When MnCuAu2 (space group P4/mmm) is calculated with r2SCAN, the rigidity modulus is 31.1 GPa, the elastic modulus is 86.8 GPa, the lateral contraction ratio ν is 0.40, the calculated density is 13.7 g cm⁻³, the bulk modulus B is 138 GPa and the Ranganathan–Ostoja-Starzewski anisotropy index is 9.4.
We ran r2SCAN on Zn2Au2Rh (space group Cmmm) (remark: elastically unstable) and found that its calculated density is 13.4 g cm⁻³.
We ran r²SCAN+U shifted to the HSE06 gap on Fe2SrO4 (space group P21/m) and found that its RI (λ = 589 nm, ⊥ ab plane) is 2.11, its a-axis refractive index at 589 nm is 2.20 and its n_b(589 nm) is 2.24.
When CsRbSiSeS2 (space group C2/m) is calculated with r²SCAN+rVV10, the occupied Se 4p band centre relative to the VBM is -1.03 eV, the 3p orbital population per S atom (occupied states) is 4.9 and the occupied S 3p band centre relative to the VBM is -2.12 eV.
When HfNiPdZn (space group F-43m) is calculated with r2SCAN, the free-carrier plasma energy without interband screening is 5.42 eV, the lowest plasmon energy is 6.10 eV, the LSPR quality factor −ε′/ε″ (λ = 633 nm) is 0.03, the solar absorptivity of the opaque material is 39 %, the luminous transmittance of a 10 nm thick film is 39 % and the mean imaginary part of the interband dielectric function from 800 to 2500 nm is 36.
When 121Sb Mössbauer spectroscopy of Sn2Au2Sb (space group Cc) is calculated with r²SCAN+rVV10, the Sb IS vs. InSb is -2.18 mm/s, the antimony nuclear quadrupole coupling e²Qq is 3.77 mm/s, the V_zz(Sb) is -8.59 ×10²¹ V/m² and the electric field gradient asymmetry η at the antimony nucleus is 0.72.
When Au2CuMg (space group P4/mmm) is calculated with r2SCAN, the volume-normalised absorption cross-section of a small spherical particle in water over 400–700 nm is 21 μm²/μm³ and the volume-normalised absorption cross-section of a small spherical particle in water over 700–1350 nm is 2.0 μm²/μm³.
We ran r2SCAN on Cu3Fe (space group P-6m2) and found that its average volume per atom is 11.6 Å3/atom.